DFT (PBEsol) gives Pb incorporated on the As sublattice (Pb_As) (5-fold site) in La2Pd4As3Te (space group C222, No. 21) (1 out of 9) a near-Fermi-level density of states (DOS, window half-width ≈ 0.4 eV) of 0.450 states/eV per atom. r2SCAN meta-GGA gives W substituting for V in Zr2TiVC4 (space group R3m) (1 in 4) a near-Fermi-level density of states (DOS, window half-width ≈ 0.4 eV) of 0.261 states/eV per atom.